Na6CrFeSi2C2O14 (Pm), +2.25% shear, axes [010] and [100] / MN12-SX (remark: not the ground state) / computed energy gap: 4.2 eV
calcium aluminum germanide CaAlGe (P-6m2) / PBEsol / computed energy gap: 0.0 eV
C3H6CrN2O6 (P21/m), -1.5% biaxial strain parallel to (001) / HSE06 / computed energy gap: 2.8 eV
ordered In0.2Al0.8P0.8As0.2 (Imm2) / B1WC / computed energy gap: 2.0 eV
Sr3C (Cmme), at 1.5 GPa / HSE06 / computed energy gap: 0.0 eV
Ga3SbN2As2 (Pm) / r²SCAN / computed energy gap: 0.0 eV
magnesium silver tin telluride MgAg2SnTe4 (Fmm2) / HSE06 / computed energy gap: 0.9 eV
zirconium nickel silicide ZrNiSi2 (Pmn21) / HSE06 / computed energy gap: 0.0 eV